First-principles data

* Fe3Pt4Cu (P4/mmm): DFT (PBEsol) enthalpy of formation -0.20 eV atom⁻¹
* NbRu2Zn (Fm-3m): r2SCAN meta-GGA enthalpy of formation -0.33 eV atom⁻¹